First-principles data

Q: What does DD-PBE0 on HSE06 geometries give for Os on Al's site in wurtzite AlN in P63mc (charge -2, spin 3/2, about C3v symmetry, nucleus: Os with 4 N at 2.10 to 2.21 Å, part of the defect and with the most spin) (remark: transition-metal guests' couplings missed their lab check; the orbital term is left out, and may be large; the isotropic part lacks core polarization)?
A: The ¹⁸⁹Os anisotropic hyperfine parameter b (A∥ = a + 2b) is 10.1 MHz.

Q: What does r2SCAN on HSE06 geometries give for an osmium substitutional on silicon (OsSi) in 4H-carborundum (4H polytype, charge -1, spin 1/2, on the hexagonal site of Si, about Cs symmetry, nucleus: Os with 4 C at 2.00 to 2.06 Å, part of the defect and with the most spin) (remark: transition-metal guests' couplings missed their lab check; the orbital term is left out, and may be large; the isotropic part lacks core polarization; in a test radical the isotropic part was over 25% off the all-electron value)?
A: The ¹⁸⁹Os anisotropic hyperfine parameter b (A∥ = a + 2b) is 77.7 MHz.

Q: What does PBEsol on HSE06 geometries give for an osmium substitutional on hafnium (OsHf) in monoclinic hafnium(IV) oxide in P2₁/c, No. 14 (charge +3, spin 1/2, about C1 symmetry, nucleus: Os with 7 O at 1.83 to 2.16 Å, part of the defect and with the most spin) (remark: transition-metal guests' couplings missed their lab check; the orbital term is left out, and may be large; the isotropic part lacks core polarization)?
A: The ¹⁸⁹Os anisotropic hyperfine parameter b (A∥ = a + 2b) is 72.7 MHz.

Q: What does hybrid DFT (HSE06) give for Os on Si's site in beta-Si3N4 in P63/m (charge -1, spin 1/2, about Cs symmetry, nucleus: Os with 5 N at 1.89 to 2.46 Å, part of the defect and with the most spin) (remark: transition-metal guests' couplings missed their lab check; the orbital term is left out, and may be large; the isotropic part lacks core polarization; in a test radical the isotropic part was over 25% off the all-electron value)?
A: The ¹⁸⁹Os anisotropic hyperfine parameter b (A∥ = a + 2b) is 80.9 MHz.